PBEsol ΔSCF on r2SCAN+rVV10 geometries predicts that a C atom (in C3H7O; bonded to 3 H and C; one of 2 alike) of reacted acetone (turned into C3H7O (with H from the slab, on Si)) on Si(100)-(2×1), with one H on each dimer atom (coverage 0.85 per nm²) (remark: not checked against measurements; other products may be lower) has a core-level C 1s binding-energy shift (relative to C bonded to 3 H and C in gaseous acetone) of -1.68 eV.

PBEsol ΔSCF on r2SCAN+rVV10 geometries predicts that a C atom (in CO2; bonded to 2 O, and to C of the surface) of reacted CO2 (turned into C2H3O2 (with CH3 from the slab, on Si)) on amorphous SiO₂ with 4.1 Si-CH₃ groups/nm² (θ = 0.69 nm⁻²) (remark: not checked against measurements; one small patch, and a learned potential made the glass; other products may be lower) has a C 1s core-level shift with respect to C bound to 2 O atoms in gaseous CO₂ of -3.55 eV.

r2SCAN ΔSCF on r2SCAN+rVV10 geometries gives a C atom (in C9H9O3Ru; bonded to 2 H, C and Ru) of the adsorbed product of the step Ru(dmbd)(CO)3 → C9H9O3Ru* + H* (Ru(dmbd)(CO)3 dissociates at a C-H bond of one of the diene's methyls; dmbd = 2,3-dimethylbutadiene) on Ru(0001) (clean surface) (θ = 0.99 nm⁻²) (remark: not checked against measurements; the product may have lower forms) a core-level C 1s binding-energy shift (relative to C bonded to 2 H, C and Ru in gaseous Ru(dmbd)(CO)3, after adding the adsorbate-free surface's work function) of -0.51 eV, an initial-state part of the C 1s shift (relative to C bonded to 2 H, C and Ru in gaseous Ru(dmbd)(CO)3, after adding the adsorbate-free surface's work function) of 1.91 eV and a final-state (screening) part of the C 1s shift (relative to C bonded to 2 H, C and Ru in gaseous Ru(dmbd)(CO)3, after adding the adsorbate-free surface's work function) of -2.42 eV.

HSE06 ΔSCF on r2SCAN+rVV10 geometries gives a C atom (bonded to H, N and C; one of 2 alike) of intact adsorbed pyridine on amorphous Al2O3 with 7.2 OH per nm² (coverage 0.90 per nm²) (remark: not checked against measurements; one small patch, and a learned potential made the glass; the surface is metastable, as it has a lower form; less sure, as electrons probably drifted into a level that the hole pulls down) a core-level C 1s binding-energy shift (relative to C bonded to H, N and C in gaseous pyridine) of 0.30 eV.

r2SCAN ΔSCF on r2SCAN+rVV10 geometries predicts that a C atom (bonded to 3 H and Al; C-Al 1.96 Å) of intact adsorbed AlMe2Cl on amorphous HfO₂ with 6.7 OH groups/nm² (θ = 0.84 nm⁻²) (remark: not checked against measurements; one small patch, and a learned potential made the glass) has a C 1s BE shift from the vapor-phase Me2AlCl value for C with bonds to 3 H and Al of -2.37 eV, an initial-state part of the C 1s shift (relative to C bonded to 3 H and Al in gaseous AlMe2Cl) of -1.22 eV and a final-state (screening) part of the C 1s shift (relative to C bonded to 3 H and Al in gaseous AlMe2Cl) of -1.15 eV.